DFT results

crystal	space group	method	result
ZrBi2	Pnma	r²SCAN+rVV10	density 10.59 g/cm³; cohesive energy 4.02 eV/atom; states at Fermi level 0.20 per eV per atom
tetragonal AlLiSiTe4	#82	r²SCAN+rVV10	density 4.45 g/cm³; energy above competing phases 11 meV/atom; cohesive energy 3.38 eV/atom
Zn36SiSe35	P31m	r2SCAN	density 5.22 g/cm³; energy above competing phases 37 meV/atom; cohesive energy 2.82 eV/atom; states at Fermi level 0.00 per eV per atom
cubic Al6Mg4O12Se	#217	r2SCAN	density 2.77 g/cm³; energy above competing phases 36 meV/atom; cohesive energy 5.89 eV/atom
HfMnHg4	P4/nmm	r2SCAN	density 12.95 g/cm³; cohesive energy 1.90 eV/atom; states at Fermi level 0.529 per eV per atom
Cu8HgCd15In7BS32	P1	r²SCANh	density 4.85 g/cm³; energy above competing phases 30 meV/atom
cubic La2NS	#227	r2SCAN	density 6.15 g/cm³; energy above competing phases 10 meV/atom; cohesive energy 5.89 eV/atom; states at Fermi level 0.32 per eV per atom
Ni8Zn3Ga3Sn10	R3m	r2SCAN	density 8.04 g/cm³; energy above competing phases 26 meV/atom; cohesive energy 3.64 eV/atom; states at Fermi level 0.33 per eV per atom
La11LuZn11GeSi12	P-6m2	r2SCAN	density 5.88 g/cm³; energy above competing phases 19 meV/atom; cohesive energy 4.15 eV/atom; states at Fermi level 0.48 per eV per atom
tetragonal Ba2GeO3Sc	#129	r²SCAN+rVV10	density 5.32 g/cm³; cohesive energy 5.73 eV/atom; states at Fermi level 0.194 per eV per atom
orthorhombic Rh2Sb	#62	r2SCAN	density 11.26 g/cm³; cohesive energy 4.82 eV/atom; states at Fermi level 0.612 per eV per atom
cubic F6Hg2Mg2O	#227	r2SCAN	density 7.03 g/cm³; energy above competing phases -38 meV/atom; cohesive energy 3.79 eV/atom
rhombohedral PdTe2Zr	#166	r2SCAN	density 7.60 g/cm³; energy above competing phases 381 meV/atom; cohesive energy 4.11 eV/atom; states at Fermi level 0.43 per eV per atom
hexagonal ClLiSiSr2	#194	r²SCAN+rVV10	density 3.05 g/cm³; energy above competing phases -17 meV/atom; cohesive energy 3.51 eV/atom
FeCoB8	P-4m2	r2SCAN	density 4.95 g/cm³; energy above competing phases 269 meV/atom; cohesive energy 5.73 eV/atom; states at Fermi level 0.27 per eV per atom
BaSc2O4	C2/c	r2SCAN	density 4.94 g/cm³; energy above competing phases -1 meV/atom; cohesive energy 6.67 eV/atom